Calculated properties

The (010) surface of β-Y2Si2O7 (C2/m) (ending in Y over 2 O) was studied in r2SCAN meta-GGA, where its surface energy γ equals 1.4 J/m².